Calculated properties

Task: estimate the PBEsol + spin-orbit coupling + Landauer transport result for the Σ3(11 11 -4)/(1 1 16)[1-10] asymmetric tilt GB in bcc W (remark: the same calculation in r2SCAN missed its lab check).
Answer: specific resistance 1.76 fΩ m², mean electron reflection probability (incident from the (11 11 -4) grain) 57.1 %, mean electron reflection probability (incident from the (1 1 16) grain) 59.4 % and Landauer conductance per area 0.3312 ×10¹⁵ S/m²

Task: estimate the PBEsol + Landauer transport result for the fcc Ir(111)/Ir(111) interface with 6.9 × 10¹⁴ F atoms/cm² between the two sides (layers listed bottom to top, parallel close-packed rows, the two electrodes aligned) (remark: the same calculation in r2SCAN missed its lab check on sharp joins of pure metals; an idealized interface; a lower structure may exist).
Answer: specific resistance 0.789 fΩ m², mean electron reflection probability 59.9 % and Landauer conductance per area 0.7596 ×10¹⁵ S/m²